Simulation summary

compound, space group, system, method, remark, result, measured
I2 Tl1, P1̄, -, r²SCAN+rVV10, -, formation enthalpy -0.45 eV per atom, -
Ag3 Au1 Br4, Pm3̄m, -, HSE06, -, "calculated smallest direct band-gap energy E_g,dir 2.88 eV", -
Hg1 K4 P2, R3̄m, -, DD-r²SCANH with spin-orbit coupling, -, lowest direct band-to-band transition energy minus band gap in DD-r2SCANH 0.05 eV, -
LiTiGeBO6, P1, -, r2SCAN, -, "calculated smallest direct band-gap energy E_g,dir 4.25 eV", -
antifluorite K2Se, Fm-3m, -, r²SCAN with independent particles and HSE06's gap, -, IPA optical dielectric constant 3.24; Abbe value 10.8; spread in the absorption edge across light polarizations 0.00 eV; theoretical maximum solar cell efficiency for a film 500 nm thick 3.0 %; optical absorption coefficient α at 589 nm 0.00 per μm, -
C2 K2 O6 Zn1, R3̄m, -, r2SCAN, -, formation enthalpy -1.75 eV per atom, -
Cu1 Li4 N2 Na1, Immm, -, r2SCAN, -, formation enthalpy -0.32 eV per atom, -
Bi2 Cd1 K4, R3̄m, -, r²SCAN+rVV10, -, highest ²⁰⁹Bi NQR frequency 71.94 MHz, -
Ba3 Pt4 V1, I4̄3m, -, r2SCAN, -, volume 26.4 Å^3/atom, -
Ag1 Ba1 F1 Te1, P4/nmm, -, G0W0@r²SCAN (with r²SCAN's spin-orbit coupling added), -, calculated direct QP gap (G₀W₀+SOC) 2.60 eV; calculated difference between the direct and fundamental band gaps (G0W0+SOC) 0.00 eV, -
Ag1 Al4 Li3 Te8, P4̄, wavelength: 1550, "at 1550 nm, r²SCAN carried to HSE06's gap by Miller's rule", -, maximum phase-matched effective nonlinear coefficient at 1550 nm 0.00 pm/V; phase-matched figure of merit d_eff²/n³ at 1550 nm 0.00 pm²/V²; d_powder(1550 nm) 19.12 pm/V; d_max at 1550 nm for E(2ω) ∥ E(ω) 26.12 pm/V, -
Li3Pd, Fm-3m, -, "phonons alone in r²SCAN, at 300 K", -, electron MFP at 300 K from r²SCAN 12.8 nm, -
Si6B2As4O21, P3, -, r2SCAN, -, r2SCAN electronic dielectric constant 2.68, -
Be1 Cu1 Pd2, Fm3̄m, -, PBEsol, -, magnetic moment 0.00 μ_B/atom, -
empressite (AgTe), -, "gap: HSE06, wavelength: 589, thickness: 30", "an independent-particle absorption spectrum with spin-orbit coupling (r²SCAN, with HSE06's shift)", -, calculated optical absorption edge minus bandgap (with SOC) 0.01 eV; refractive index at 589 nm including spin-orbit coupling 3.92; SOC-included refractive-index anisotropy Δn at 589 nm 0.234, -
Br4 O2 Os1 Ru1, C2/m, -, r2SCAN, -, minimum plasma energy over polarizations 0.20 eV; solar absorptance of a flat surface 56 %; localized surface plasmon resonance quality factor −ε_1/ε_2 at 633 nm 0.00; reflectance R at λ = 633 nm 45 %; visible light transmittance of a film 10 nm thick 74 %, -
C54 titanium digermanide, -, -, r2SCAN, -, formation enthalpy -0.39 eV per atom, -
Cs1 O4 Rb1 Se1, P3̄m1, -, r2SCAN, -, maximum phonon frequency ω_max at the Gamma point (no NAC) 908 1/cm; strongest IR peak wavenumber 834 1/cm; fraction of the total IR intensity in the strongest line 44 %; integrated molar absorption coefficient of the strongest IR line 942 km/mol per formula unit; total IR intensity per unit volume 14.81 km/mol per Å³, -
Ca1 Hg6 Zr1, Fm3̄m, -, PBEsol, -, D_calc 12.66 g/cc; N(E_F) 0.72 per eV per atom, -
O6 Rb2 Ti1 U1, R3m, -, r2SCAN, without LO-TO splitting, highest Γ-point phonon frequency 779 1/cm, -
tetragonal double perovskite strontium zinc tungstate, -, -, HSE06, -, "calculated smallest direct band-gap energy E_g,dir 4.80 eV; D_calc 6.92 g/cc; energy relative to competing phases 1 meV per atom", -
MgBe2B2C, I4/mmm, -, LDA, -, TDDFT absorption depth at 30.4 nm 71.5 nm; TDDFT absorption depth at 58.4 nm 16.4 nm; reflectance at a wavelength of 30.4 nm from time-dependent density functional theory 0.37 %; reflectance at a wavelength of 58.4 nm from time-dependent density functional theory 13.5 %, -
Ge1 Ni1 Ti1, Pnma, -, r2SCAN, -, magnetic moment 0.00 μ_B/atom, -
As1 Na1 Te2, R3̄m, -, "r²SCAN, of the electrons alone, at long wavelengths", -, birefringence Δn 1.858; refractive index (RI) 4.100, -
Cl1 K1 O4 S1 Zn1, P4/n, -, r2SCAN, -, magnetic moment 0.00 μ_B/atom, -
O7 P2 Pb1, P2₁2₁2₁, compare: mixture, RPBE, -, RPBE equilibrium volume 15.35 Å^3/atom; formation energy computed using the RPBE functional -1.566 eV per atom, -
B2 Ir2 Na1, Fddd, -, r2SCAN, -, average 700–1350 nm optical absorption per particle volume for a small spherical nanoparticle in water 7.6 μm² per μm³; average 400–700 nm optical absorption per particle volume for a small spherical nanoparticle in water 14.2 μm² per μm³, -
Cs2GaF5, P4/mmm, -, HSE06, -, calculated band gap E_g 7.69 eV, -
B23 Bi8 Ga1 S48, P1, -, r²SCAN+rVV10, -, energy relative to competing phases 32 meV per atom, -
YPd2Al3, P6/mmm, -, r2SCAN, -, D_calc 6.05 g/cc; energy relative to competing phases -37 meV per atom; N(E_F) 0.38 per eV per atom, -
Ba3InSe4Cl, I4/mcm, -, r²SCAN+rVV10, without LO-TO splitting, highest Γ-point phonon frequency 243 1/cm, -
iron monosilicide, Pm3̄m, -, r2SCAN, -, formation enthalpy -0.27 eV per atom, "FeSi (P213): formation enthalpy = -19 kcal/mol, or -0.412 eV/atom (298 K)"